Computed values

At the PBEsol+DMFT level, Pd9AgSn2 (space group P4/mmm) shows a long-time d-shell moment in the paramagnet (maximum over sites) of 0.044 μ_B and a maximum instantaneous local moment of a d shell of 0.676 μ_B. At the PBEsol+DMFT level, Al substituting for Ga in Ta2Fe3Ga (space group P63/mmc) (1 in 6) shows a long-time d-shell moment in the paramagnet (maximum over sites) of 1.061 μ_B and a maximum instantaneous local moment of a d shell of 2.024 μ_B. At the PBEsol+DMFT level, the Co₂PtPd (110) surface (space group P4/mmm) (film thickness 3.7 Å) shows a long-time d-shell moment in the paramagnet (maximum over sites) of 1.914 μ_B and a maximum instantaneous local moment of a d shell of 2.007 μ_B. At the PBEsol+DMFT level, Be incorporated on the Cr sublattice in AlB2-type CrB₂ (1/8 substitution) shows a long-time d-shell moment in the paramagnet (maximum over sites) of 1.096 μ_B and a maximum instantaneous local moment of a d shell of 2.158 μ_B. According to PBEsol+DMFT, Pd incorporated on the Li sublattice in LiMnBO₃ (space group P6̄) (1/6 substitution) (remark: not the ground state) has a long-time d-shell moment in the paramagnet (maximum over sites) of 4.850 μ_B and a maximum instantaneous local moment of a d shell of 4.865 μ_B. According to PBEsol+DMFT, a neutral V vacancy in HfZrVS6 (space group R3) (36-atom cell) has a long-time d-shell moment in the paramagnet (maximum over sites) of 0.133 μ_B and a maximum instantaneous local moment of a d shell of 1.734 μ_B. At the PBEsol+DMFT level, the Rh₂CoAl (110) surface (space group Fm3̄m) (film thickness 8.3 Å) shows a long-time d-shell moment in the paramagnet (maximum over sites) of 1.896 μ_B and a maximum instantaneous local moment of a d shell of 2.047 μ_B. At the PBEsol+DMFT level, Hf4Mn (space group I4/m) shows a long-time d-shell moment in the paramagnet (maximum over sites) of 0.158 μ_B, a maximum instantaneous local moment of a d shell of 1.779 μ_B and a ratio of the quasiparticle effective mass to the band mass of 1.055.